Relaxed structures from a DFT study of interstitial F at the 1/2⟨111⟩ edge dislocation in W (Im-3m)

They can include metastable forms and reference structures, such as a clean host or a free molecule. Learned potentials proposed many of the starting structures, and made any amorphous part.

The defect in the dipole's cell (FW609), relaxed in PBEsol with the first 431 atoms held:
610
Lattice="39.8148 0 0 0.4843 31.2347 -2.5757 0 0 7.7272" pbc="T T T"
W 19.298 15.622 -1.289
W 0.711 15.689 -1.291
W 3.355 15.82 -1.294
W 16.659 15.759 -1.286
W 6.01 15.929 -1.294
W 14.012 15.882 -1.284
W 8.679 15.984 -1.291
W 11.351 15.967 -1.287
W 0.592 20.234 -1.29
W 19.429 20.182 -1.291
W 3.272 20.339 -1.292
W 16.762 20.297 -1.286
W 5.967 20.417 -1.292
W 11.377 20.444 -1.288
W 14.076 20.389 -1.286
W 8.672 20.455 -1.29
W 3.152 24.807 -1.289
W 16.925 24.777 -1.291
W 5.909 24.88 -1.291
W 8.663 24.918 -1.29
W 11.415 24.911 -1.289
W 14.168 24.861 -1.289
W 19.92 29.047 -1.291
W 40.011 29.091 -1.287
W 3.028 29.21 -1.289
W 17.08 29.177 -1.29
W 5.849 29.31 -1.29
W 14.257 29.289 -1.29
W 8.653 29.368 -1.291
W 11.45 29.361 -1.29
W 5.374 9.097 -0.057
W 7.901 9.272 -0.063
W 0.574 0.068 -0.001
W 17.627 0.074 -0.002
W 3.426 0.197 -0.001
W 14.772 0.211 -0.003
W 6.273 0.311 -0.003
W 11.928 0.324 0
W 9.102 0.365 -0.002
W 26.237 4.12 -0.001
W 29.012 4.095 0
W 31.789 4.123 0.001
W 23.455 4.192 0
W 34.573 4.195 0
W 20.657 4.295 0.002
W 37.372 4.295 -0.003
W 0.37 4.408 -0.006
W 17.84 4.415 0.005
W 3.21 4.536 -0.01
W 14.991 4.553 0.006
W 6.105 4.687 -0.01
W 12.079 4.715 -0.001
W 9.093 4.819 0
W 23.569 8.638 -0.002
W 26.292 8.576 -0.002
W 29.019 8.553 -0.001
W 31.748 8.574 0.001
W 34.474 8.634 0.002
W 20.855 8.729 0.001
W 37.193 8.722 -0.002
W 18.154 8.838 0.008
W 39.901 8.827 -0.008
W 2.76 8.949 -0.023
W 15.489 8.968 0.026
W 10.375 9.293 0.041
W 29.024 13.022 -0.001
W 31.713 13.048 0.002
W 23.664 13.137 -0.005
W 26.338 13.055 -0.004
W 34.39 13.124 0.003
W 37.052 13.234 0.002
W 21.007 13.252 -0.003
W 18.364 13.384 -0.001
W 39.701 13.363 0
W 2.523 13.502 -0.004
W 15.731 13.528 0.002
W 5.157 13.643 -0.005
W 7.801 13.742 -0.004
W 13.098 13.666 0.002
W 10.452 13.753 0
W 18.472 17.949 0.001
W 39.592 17.923 -0.003
W 2.43 18.047 -0.005
W 5.097 18.148 -0.005
W 15.82 18.071 0.002
W 7.779 18.21 -0.003
W 10.468 18.217 0
W 13.151 18.166 0.002
W 18.644 22.481 -0.005
W 2.308 22.552 -0.002
W 5.031 22.632 -0.004
W 15.933 22.578 -0.001
W 7.758 22.681 -0.003
W 10.486 22.687 -0.001
W 13.212 22.651 0
W 18.875 26.91 -0.005
W 2.158 26.983 0
W 16.072 27.02 -0.002
W 4.952 27.076 -0.002
W 7.733 27.134 -0.003
W 10.508 27.145 -0.002
W 13.285 27.104 -0.001
W 38.972 31.217 -0.001
W 12.895 9.13 0.063
W 7.845 6.914 1.249
W 22.458 2.027 1.288
W 36.509 2.071 1.286
W 19.623 2.152 1.289
W 39.346 2.193 1.285
W 2.385 2.325 1.284
W 16.77 2.29 1.288
W 13.895 2.44 1.286
W 5.261 2.468 1.286
W 8.141 2.579 1.282
W 11.014 2.568 1.288
W 28.098 6.325 1.287
W 30.85 6.332 1.288
W 22.591 6.436 1.289
W 25.346 6.362 1.287
W 33.605 6.383 1.288
W 19.829 6.534 1.292
W 36.365 6.465 1.286
W 17.058 6.646 1.3
W 39.13 6.564 1.281
W 2.091 6.674 1.271
W 4.908 6.789 1.259
W 14.248 6.765 1.31
W 11.331 6.902 1.325
W 25.418 10.831 1.284
W 28.12 10.79 1.286
W 30.826 10.796 1.288
W 33.528 10.847 1.29
W 22.728 10.913 1.284
W 36.219 10.936 1.29
W 20.054 11.022 1.287
W 38.894 11.047 1.287
W 17.401 11.149 1.293
W 1.731 11.175 1.279
W 4.355 11.326 1.27
W 14.775 11.3 1.302
W 6.958 11.479 1.267
W 9.565 11.543 1.288
W 12.173 11.461 1.306
W 22.818 15.442 1.283
W 20.178 15.576 1.285
W 38.766 15.598 1.287
W 1.592 15.734 1.284
W 17.539 15.714 1.289
W 14.896 15.844 1.292
W 4.239 15.86 1.281
W 12.24 15.945 1.29
W 6.899 15.955 1.283
W 9.57 15.986 1.287
W 1.483 20.271 1.284
W 17.653 20.261 1.288
W 4.169 20.369 1.283
W 6.868 20.435 1.285
W 12.278 20.431 1.289
W 14.973 20.361 1.29
W 9.574 20.457 1.287
W 1.309 24.746 1.289
W 17.845 24.745 1.283
W 4.072 24.835 1.286
W 15.086 24.836 1.286
W 6.828 24.898 1.285
W 9.58 24.921 1.286
W 12.332 24.899 1.287
W 1.141 29.131 1.288
W 18.025 29.135 1.285
W 3.97 29.246 1.286
W 6.786 29.336 1.285
W 12.383 29.343 1.285
W 15.196 29.255 1.286
W 9.586 29.374 1.285
W 3.644 8.994 2.544
W 6.228 9.16 2.504
W 8.746 9.3 2.54
W 18.579 0.028 2.575
W 1.525 0.112 2.575
W 4.377 0.238 2.574
W 15.724 0.166 2.573
W 7.218 0.338 2.571
W 12.874 0.291 2.574
W 10.042 0.362 2.574
W 27.163 4.106 2.575
W 29.937 4.099 2.576
W 32.716 4.143 2.576
W 24.384 4.164 2.575
W 35.505 4.226 2.575
W 21.591 4.258 2.577
W 38.308 4.331 2.572
W 1.313 4.449 2.568
W 18.781 4.373 2.579
W 15.946 4.505 2.583
W 4.167 4.583 2.566
W 7.089 4.737 2.574
W 13.058 4.661 2.581
W 10.076 4.81 2.566
W 24.476 8.614 2.573
W 27.2 8.563 2.574
W 29.928 8.555 2.576
W 32.656 8.59 2.577
W 21.758 8.696 2.575
W 35.381 8.661 2.577
W 19.052 8.8 2.581
W 38.098 8.755 2.572
W 0.982 8.865 2.564
W 16.375 8.921 2.593
W 13.754 9.07 2.625
W 11.222 9.255 2.642
W 27.232 13.038 2.573
W 29.921 13.024 2.576
W 24.554 13.105 2.571
W 32.607 13.068 2.578
W 21.891 13.211 2.572
W 35.28 13.158 2.579
W 19.244 13.339 2.574
W 37.936 13.276 2.577
W 0.766 13.408 2.574
W 16.608 13.479 2.577
W 3.401 13.55 2.571
W 13.976 13.623 2.578
W 6.037 13.683 2.571
W 11.336 13.732 2.577
W 8.685 13.758 2.573
W 19.353 17.905 2.576
W 0.66 17.966 2.572
W 16.705 18.033 2.577
W 3.317 18.084 2.57
W 14.043 18.138 2.578
W 5.99 18.174 2.571
W 8.675 18.219 2.573
W 11.364 18.205 2.576
W 16.838 22.548 2.574
W 3.215 22.581 2.572
W 14.12 22.63 2.576
W 5.939 22.653 2.572
W 8.667 22.688 2.573
W 11.395 22.68 2.575
W 3.09 27.016 2.574
W 17.005 26.986 2.572
W 5.88 27.1 2.573
W 8.658 27.144 2.573
W 11.433 27.137 2.574
W 14.212 27.08 2.574
W 20.015 31.216 2.575
W 3.022 6.712 3.841
W 5.87 6.835 3.829
W 5.223 11.382 3.842
W 7.826 11.514 3.846
W 23.399 1.989 3.863
W 20.57 2.109 3.864
W 37.454 2.111 3.861
W 0.48 2.236 3.86
W 17.724 2.243 3.864
W 3.342 2.372 3.86
W 14.856 2.39 3.862
W 6.223 2.512 3.862
W 11.973 2.532 3.86
W 9.099 2.584 3.859
W 26.263 6.345 3.862
W 29.015 6.322 3.863
W 31.768 6.345 3.864
W 23.51 6.408 3.863
W 34.524 6.407 3.863
W 20.75 6.499 3.866
W 37.286 6.497 3.86
W 0.238 6.599 3.854
W 17.984 6.607 3.872
W 15.193 6.724 3.884
W 8.96 6.919 3.85
W 12.319 6.864 3.899
W 26.318 10.813 3.861
W 29.022 10.786 3.862
W 31.728 10.808 3.864
W 23.624 10.882 3.859
W 34.427 10.874 3.866
W 20.943 10.983 3.861
W 37.113 10.971 3.865
W 18.283 11.105 3.866
W 39.78 11.088 3.86
W 2.609 11.222 3.852
W 15.648 11.246 3.874
W 13.041 11.413 3.883
W 10.437 11.53 3.874
W 21.058 15.53 3.86
W 37.005 15.508 3.865
W 39.646 15.643 3.862
W 18.419 15.668 3.863
W 2.473 15.778 3.858
W 15.778 15.802 3.867
W 5.124 15.897 3.857
W 13.127 15.916 3.867
W 7.788 15.974 3.86
W 10.46 15.981 3.864
W 18.542 20.222 3.863
W 2.377 20.306 3.859
W 15.868 20.331 3.865
W 5.068 20.395 3.859
W 7.77 20.447 3.861
W 13.178 20.412 3.865
W 10.476 20.453 3.863
W 18.767 24.71 3.857
W 2.231 24.778 3.863
W 16.005 24.808 3.861
W 4.99 24.859 3.861
W 7.746 24.911 3.861
W 10.498 24.919 3.862
W 13.25 24.882 3.862
W 18.971 29.092 3.86
W 2.086 29.171 3.863
W 16.137 29.217 3.861
W 4.91 29.28 3.861
W 13.319 29.319 3.861
W 7.72 29.356 3.861
W 10.518 29.371 3.861
W 16.676 0.12 5.149
W 5.325 0.277 5.149
W 13.822 0.253 5.149
W 8.161 0.356 5.148
W 36.438 4.259 5.149
W 39.246 4.369 5.146
W 2.259 4.491 5.142
W 5.133 4.634 5.141
W 11.078 4.768 5.137
W 25.384 8.593 5.149
W 39.001 8.79 5.146
W 1.873 8.905 5.135
W 4.513 9.043 5.108
W 7.064 9.223 5.073
W 28.128 13.027 5.149
W 25.445 13.078 5.147
W 22.777 13.173 5.147
W 20.125 13.295 5.148
W 1.645 13.455 5.149
W 4.278 13.598 5.146
W 6.918 13.717 5.147
W 1.544 18.008 5.147
W 4.206 18.118 5.146
W 6.884 18.195 5.147
W 17.742 22.515 5.148
W 4.122 22.608 5.147
W 6.848 22.669 5.148
W 17.939 26.949 5.147
W 6.806 27.119 5.148
W 9.583 27.148 5.149
W 15.141 27.052 5.149
W 39.438 0.025 5.15
W 2.475 0.155 5.151
W 10.984 0.347 5.151
W 25.311 4.14 5.151
W 28.088 4.098 5.151
W 30.863 4.108 5.152
W 22.524 4.224 5.152
W 33.644 4.167 5.151
W 19.72 4.334 5.154
W 16.896 4.459 5.158
W 14.028 4.606 5.156
W 8.095 4.783 5.159
W 28.11 8.556 5.15
W 30.838 8.562 5.152
W 33.565 8.611 5.153
W 22.663 8.666 5.15
W 36.287 8.69 5.151
W 19.952 8.763 5.154
W 17.263 8.878 5.163
W 14.616 9.017 5.187
W 12.057 9.2 5.225
W 9.556 9.3 5.156
W 30.817 13.033 5.152
W 33.499 13.094 5.154
W 36.167 13.195 5.154
W 38.819 13.319 5.152
W 17.486 13.431 5.151
W 14.854 13.577 5.154
W 12.218 13.703 5.154
W 9.568 13.762 5.15
W 20.233 17.86 5.15
W 17.589 17.992 5.153
W 14.932 18.106 5.154
W 9.572 18.221 5.15
W 12.259 18.189 5.153
W 1.403 22.52 5.151
W 15.027 22.606 5.151
W 9.577 22.69 5.15
W 12.304 22.668 5.151
W 1.223 26.947 5.152
W 4.022 27.047 5.15
W 12.358 27.123 5.15
W 20.968 31.17 5.151
W 35.567 2.032 6.438
W 21.515 2.067 6.44
W 18.675 2.197 6.44
W 38.399 2.151 6.436
W 1.431 2.28 6.436
W 15.814 2.339 6.439
W 4.301 2.42 6.437
W 12.933 2.49 6.436
W 7.182 2.55 6.436
W 10.057 2.582 6.439
W 27.181 6.332 6.438
W 29.933 6.325 6.439
W 24.428 6.383 6.439
W 32.686 6.362 6.44
W 35.444 6.435 6.438
W 21.671 6.467 6.441
W 38.208 6.53 6.435
W 1.163 6.636 6.426
W 18.907 6.569 6.446
W 3.961 6.749 6.413
W 6.849 6.882 6.393
W 27.219 10.799 6.437
W 29.924 10.788 6.439
W 32.629 10.825 6.441
W 21.835 10.947 6.436
W 24.52 10.855 6.435
W 35.324 10.903 6.442
W 38.005 11.008 6.439
W 0.849 11.131 6.433
W 19.167 11.063 6.44
W 16.523 11.196 6.447
W 3.483 11.273 6.424
W 6.089 11.435 6.417
W 8.694 11.537 6.429
W 21.938 15.485 6.435
W 37.886 15.553 6.44
W 16.128 6.685 6.456
W 13.293 6.811 6.466
W 10.273 6.922 6.451
W 13.906 11.357 6.457
W 11.304 11.501 6.455
W 27.289 19.736 -1.3
W 29.905 19.69 -1.278
W 32.519 19.795 -1.273
W 24.684 19.884 -1.301
W 22.068 20.045 -1.293
W 35.123 19.966 -1.284
W 37.753 20.108 -1.289
W 25.195 24.426 -1.304
W 34.684 24.493 -1.274
W 22.435 24.558 -1.303
W 37.454 24.606 -1.281
W 0.394 24.712 -1.287
W 19.68 24.675 -1.295
W 28.539 28.65 -1.288
W 31.43 28.701 -1.283
W 25.654 28.753 -1.285
W 34.311 28.835 -1.29
W 22.772 28.912 -1.288
W 37.174 28.969 -1.287
W 27.878 24.181 -1.217
W 31.928 24.318 -1.192
W 26.376 17.533 -0.002
W 29.027 17.478 -0.002
W 31.68 17.52 0.002
W 34.321 17.64 0
W 23.739 17.664 -0.005
W 21.109 17.811 -0.001
W 36.953 17.785 -0.001
W 29.041 21.95 -0.012
W 26.525 22.028 -0.039
W 31.537 22.012 0.048
W 23.961 22.219 -0.022
W 34.102 22.189 0.022
W 36.737 22.335 0.007
W 21.321 22.363 -0.009
W 39.418 22.449 0.001
W 27.489 26.456 0.035
W 30.551 26.49 0.019
W 33.506 26.633 0.009
W 24.533 26.652 -0.003
W 21.684 26.79 -0.007
W 36.36 26.758 0.006
W 39.172 26.875 0.002
W 27.609 30.897 0.003
W 30.433 30.884 0.005
W 24.773 30.992 0.002
W 33.275 30.971 -0.001
W 21.917 31.127 0
W 36.124 31.092 -0.002
W 25.277 1.926 1.288
W 28.078 1.871 1.289
W 30.874 1.887 1.289
W 33.685 1.966 1.288
W 25.468 15.326 1.282
W 28.136 15.26 1.286
W 30.808 15.267 1.288
W 33.473 15.344 1.291
W 36.124 15.463 1.289
W 28.157 19.708 1.278
W 30.775 19.727 1.295
W 25.547 19.82 1.275
W 33.381 19.855 1.298
W 22.94 19.992 1.281
W 35.996 20.015 1.29
W 20.309 20.136 1.286
W 38.636 20.151 1.286
W 29.793 24.31 1.297
W 26.183 24.365 1.274
W 32.821 24.407 1.287
W 23.366 24.517 1.274
W 35.61 24.532 1.302
W 20.6 24.638 1.28
W 38.374 24.642 1.292
W 26.621 28.708 1.291
W 29.499 28.651 1.299
W 32.39 28.743 1.287
W 23.727 28.865 1.288
W 35.27 28.882 1.289
W 20.866 29.005 1.286
W 38.124 29.011 1.289
W 27.363 21.976 2.529
W 24.828 22.164 2.546
W 27.26 17.505 2.571
W 29.914 17.481 2.575
W 24.618 17.617 2.574
W 32.563 17.555 2.574
W 35.199 17.688 2.576
W 21.988 17.763 2.574
W 37.832 17.831 2.574
W 29.848 21.943 2.608
W 32.382 22.082 2.603
W 34.972 22.245 2.59
W 22.209 22.32 2.564
W 19.538 22.441 2.571
W 37.627 22.374 2.58
W 0.504 22.484 2.576
W 28.508 26.388 2.59
W 31.559 26.521 2.576
W 25.501 26.599 2.563
W 22.631 26.746 2.569
W 34.462 26.672 2.584
W 37.301 26.799 2.58
W 19.808 26.873 2.57
W 40.107 26.912 2.577
W 28.554 30.872 2.581
W 31.381 30.908 2.578
W 25.719 30.953 2.577
W 34.223 31.009 2.575
W 22.869 31.082 2.577
W 37.074 31.135 2.574
W 26.416 19.775 3.849
W 27.099 24.307 3.811
W 31.034 24.279 3.775
W 24.305 24.478 3.843
W 26.214 1.899 3.865
W 29.009 1.868 3.865
W 31.808 1.906 3.865
W 34.625 1.998 3.863
W 26.355 15.295 3.859
W 29.027 15.254 3.862
W 31.698 15.286 3.866
W 23.7 15.398 3.858
W 34.359 15.38 3.866
W 29.028 19.68 3.853
W 31.641 19.761 3.874
W 23.814 19.943 3.856
W 34.248 19.915 3.869
W 21.19 20.091 3.86
W 36.873 20.063 3.864
W 39.521 20.192 3.861
W 33.752 24.451 3.88
W 21.518 24.598 3.852
W 36.536 24.568 3.874
W 39.289 24.678 3.866
W 27.562 28.667 3.858
W 30.451 28.655 3.875
W 24.688 28.813 3.863
W 33.35 28.785 3.866
W 36.223 28.926 3.864
W 21.818 28.96 3.862
W 39.069 29.053 3.865
W 28.143 17.483 5.148
W 25.497 17.574 5.149
W 22.863 17.713 5.148
W 38.713 17.877 5.149
W 28.21 21.899 5.126
W 25.692 22.113 5.115
W 23.091 22.273 5.134
W 20.434 22.402 5.144
W 29.433 26.499 5.13
W 23.58 26.702 5.141
W 20.746 26.834 5.144
W 35.174 31.05 5.149
W 38.025 31.177 5.15
W 30.798 17.494 5.152
W 33.441 17.597 5.151
W 36.076 17.737 5.15
W 30.726 21.897 5.172
W 33.243 22.135 5.182
W 35.852 22.29 5.161
W 38.521 22.411 5.154
W 26.475 26.532 5.152
W 32.518 26.568 5.172
W 35.413 26.717 5.159
W 38.237 26.839 5.154
W 26.67 30.915 5.153
W 29.493 30.875 5.156
W 32.324 30.933 5.151
W 23.822 31.036 5.154
F 29.848 24.44 5.564
W 27.147 1.88 6.44
W 29.942 1.874 6.44
W 32.746 1.934 6.441
W 24.34 1.956 6.44
W 27.245 15.274 6.436
W 29.917 15.256 6.44
W 32.587 15.311 6.442
W 24.583 15.359 6.434
W 35.242 15.421 6.442
